First-principles data

## initially bare Cu(111), then modified (added F: 9.1 per nm²), recoil ejection of CuF from the surface, kick along the outward normal to the group CuF as a whole with ligands that it shared with its neighbours, which has 9 Cu-Cu, 1 Cu-F and 2 F-Cu bonds to the surface and whose Cu lies 1.33 Å below the highest atom, 0.66 nm² cell at 0 K
r2SCAN+rVV10 on r2SCAN geometries results
remark: the same calculation in r2SCAN missed its lab check on differences between elements' cohesive energies
E_removal (neutral CuF to infinite separation, unrelaxed): 5.26 eV

## Cl-modified TiN(100) (1.4 Cl nm⁻² added to the bare surface), recoil ejection of Cl from the surface, kick along the outward normal to the Cl atom, which has 1 Cl-Ti bond to the surface and is outermost, 0.71 nm² cell at 0 K
r2SCAN+rVV10 on r2SCAN geometries results
remark: not checked against measurements
energy cost of removing a neutral chlorine atom with all atomic positions fixed: 4.63 eV

## β-Si3N4(0001) with 6.0 NH2 and 6.0 NH per nm², then modified (added HCl: 2.7 per nm²), recoil ejection of NH4 from the surface, kick along the outward normal to the group NH4 as a whole, which has no covalent bonds to the surface and whose N lies 1.01 Å below the highest atom, 1.50 nm² cell at 0 K
HSE06 on r2SCAN geometries results
remark: not checked against measurements; it's an ion on the surface but leaves neutral, so this includes moving an electron
E_removal (neutral NH₄ to infinite separation, unrelaxed): 6.17 eV

## H/Si(100) at a coverage of 13.5 nm⁻² (substrate initially bare with p(2×2) buckled dimers), recoil ejection of SiH3 from the surface, kick along the outward normal to the group SiH3 as a whole, which has 1 Si-Si bond to the surface and whose Si lies 0.90 Å below the highest atom, 1.18 nm² cell at 0 K
HSE06 on r2SCAN geometries results
remark: the same calculation in r2SCAN missed its lab check on differences between elements' cohesive energies
E_removal (neutral SiH₃ to infinite separation, unrelaxed): 2.98 eV